Calculated properties

Q: What does rev-vdW-DF2 give for HfSn₂S₅Se [Cm, #8]?
A: The atomic volume is 23.4 Å3/atom.

Task: estimate the PBEsol result for PbTiP2O8 [C2/m] (remark: doubtful).
Answer: directionally averaged hole effective mass (harmonic mean) 2.160 m_e

Task: estimate the PET-MAD-S 1.6 (machine-learned potential) result for AgCuIn₂S₄ [I4̄2m, #121].
Answer: K0 63 GPa

Task: estimate the PBEsol result for AuTlTe₂ [I4̄2d, #122].
Answer: density 8.105 g/cm3, ⟨dNN⟩ 2.750 Å, unit-cell edge length a 6.433 Å, c-axis lattice parameter 13.00 Å and mean distance between the gold site and the 4 closest atoms 2.702 Å